Formula, Symmetry, Case, Theory, Remark, Result
ordered In0.5Ga0.5As, No. 156, on the lattice of InGaSb2, PET-OMat-S (machine-learned potential), -, elastic stiffness constant C44 20.00 GPa; polycrystalline Poisson's ratio ν (Hill average) -0.002; longitudinal acoustic velocity (polycrystalline average) 3.219 km s⁻¹; transverse elastic wave velocity in the polycrystal 2.278 km s⁻¹; θD from elastic constants 228.4 K
GeSb2S4, No. 160, -, PBE0, "doubtful: the step to a band edge, which was taken from another method's bands, may not hold here", calculated smallest direct gap 0.620 eV
hafnium nitride bromide, -, "two-dimensional crystal, +3% biaxial strain in its plane", DFT-PBEsol, -, ionization potential 6.30 eV
PdInSn2, P-3m1, -2.4% biaxial strain in the (10-10) plane, revPBE, -, calculated E_gap 0.00 eV
fluorite-type nickel disilicide, -, +5.4% shear strain between [001] and [110], DFT-PBE, -, calculated E_gap 0.00 eV
Si3C, R3m, at 10 GPa, DFT-PBE, -, average volume per atom 13.4 Å³/atom
Co2PtNi5, No. 123, -, DFT-PBEsol, -, average volume per atom 11.1 Å³/atom
ordered Cd0.8Zn0.2Te, No. 44, -3% biaxial strain in the (001) plane, optB88-vdW, -, electron effective mass m* 0.05 mₑ
ordered NiSi0.25Ge0.75, No. 6, -, DFT-PBEsol, -, average volume per atom 12.8 Å³/atom
Ga2PAs, Cm, +1.6% uniaxial strain along [001], GFN1-xTB (tight binding), -, average volume per atom 23.3 Å³/atom
ordered KTa0.5Nb0.5O3, No. 123, -, SevenNet-l3i5 (machine-learned potential), -, modulus of rigidity (Hill average) 108.3 GPa; Hill Young's modulus EH 270.6 GPa; elastic stiffness constant C11 393.8 GPa; elastic stiffness constant C12 72.72 GPa; elastic stiffness constant C13 72.33 GPa; elastic stiffness constant C33 393.2 GPa
ordered Sn0.125Si0.875, No. 215, -1% biaxial strain in the (001) plane, MACE-MPA-0 (machine-learned potential), -, lowest zone-center optical phonon frequency (negative if imaginary) 103.5 1/cm
wurtzite zinc selenide, No. 186, -, DFT-r2SCAN, -, lowest zone-center optical phonon frequency (negative if imaginary) 53.85 1/cm
HfZrNbN3, P3m1, +4.5% uniaxial strain along [0001], DFT-PBEsol, -, average volume per atom 11.4 Å³/atom
W2V2S5Te3, Cm, -, r2SCAN+D3(BJ), -, cell length a 25.79 Å; b lattice parameter 3.316 Å; c-axis length 5.738 Å; theoretical density 6.918 g/cm³; average nearest-neighbor distance ⟨dNN⟩ 2.442 Å; cell angle beta (conventional cell) 97.77 °
B6N5Sb, P-62m, -, PET-OMAD-S (machine-learned potential), doubtful: it includes the strain energy of another functional's geometry, E_f -0.39 eV per atom